Computed values

1. Ga8IrY2 [P4/mmm]: r2SCAN meta-GGA resistivity–mean free path product along the worst axis 27.5 ×10⁻¹⁶ Ω m²
2. TaPdCu [P-6m2]: r2SCAN meta-GGA resistivity–mean free path product along the worst axis 9.11 ×10⁻¹⁶ Ω m²